Calculated properties

Q: What does rev-vdW-DF2 give for a Zn-for-Nb substitution (site 3 of 3) in tetragonal BaNb7O9 [P4/mmm] (1 in every 14 substituted) (remark: doubtful: it includes the strain energy of another functional's geometry)?
A: The substitution energy is 2.46 eV.

Task: estimate the SevenNet-0 (machine-learned potential) result for Mo substituting for Hf (site 3 of 5) in Hf5ZrC3N3 [P3m1] (1 in 15).
Answer: substitution energy 2.09 eV

Task: estimate the r2SCAN+rVV10 result for a Zn-for-Ga substitution (site 2 of 2) in orthorhombic BaGa4O7 [Pmn21] (1 in every 16 substituted) (remark: doubtful: it includes the strain energy of another functional's geometry).
Answer: substitution energy 3.36 eV

Task: estimate the rev-vdW-DF2 result for a vanadium-for-Ta substitution in tetragonal TaAs [I41md] (1 in every 18 substituted) (remark: doubtful: it includes the strain energy of another functional's geometry).
Answer: substitution energy 0.31 eV

Q: What does r2SCAN meta-GGA give for Pt substituting for Rh (site 2 of 5) in CrFeRh14 [P4/mmm] (1 in 28) (remark: doubtful)?
A: The substitution energy is -0.19 eV.

Task: estimate the r2SCAN meta-GGA result for a Pt-for-Co substitution in monoclinic Ti4CoAl3 [Cm] (1 in every 5 substituted).
Answer: substitution energy -1.65 eV

Q: What does HSE06 hybrid DFT give for S substituting for N (site 4 of 4) in Ti5VN3 [Cmmm] (1 in 12)?
A: The substitution energy is 2.51 eV.

Task: estimate the PET-OMat-S (machine-learned potential) result for a Sn-for-In substitution (10-fold site) in cubic AgIn3 [Pm-3m] (1 in every 18 substituted).
Answer: substitution energy 0.10 eV

Q: What does MACE-MPA-0 (machine-learned potential) give for a S-for-N substitution in rhombohedral La3AlN [R-3m] (1 in every 7 substituted)?
A: The substitution energy is 0.11 eV.

Q: What does HSE06 hybrid DFT give for Cd substituting for Ag (next to 8 Ag and 4 Au) in Au2Ag3 [I4/mmm] (1 in 15)?
A: The substitution energy is -0.36 eV.

Q: What does rVV10 give for a Bi-for-S substitution in monoclinic SnS2 [C2/m] (1 in every 24 substituted)?
A: The substitution energy is 1.34 eV.

Task: estimate the HSE06 hybrid DFT result for W substituting for Mn in MnAl12 [Im-3] (1 in 4) (remark: doubtful: it includes the strain energy of another functional's geometry).
Answer: substitution energy -1.75 eV

Task: estimate the HSE06 hybrid DFT result for Au substituting for Pd (14-fold site) in Mg2Pd5P2 [P4/mmm] (1 in 20).
Answer: substitution energy 0.56 eV

Q: What does SCAN+rVV10 give for an I-for-At substitution in cubic Fr2ThAt6 [Fm-3m] (1 in every 24 substituted) (remark: doubtful: it includes the strain energy of another functional's geometry)?
A: The substitution energy is -0.39 eV.

Task: estimate the vdW-DF2 result for a Ga-for-Al substitution (site 3 of 6) in monoclinic Al4As3Sb [Cm] (1 in every 24 substituted) (remark: doubtful: it includes the strain energy of another functional's geometry).
Answer: substitution energy 0.75 eV

Task: estimate the vdW-DF3-opt1 result for a Pb-for-In substitution (site 1 of 2) in monoclinic Y3Sc3In2N8 [Pm] (1 in every 4 substituted).
Answer: substitution energy 1.98 eV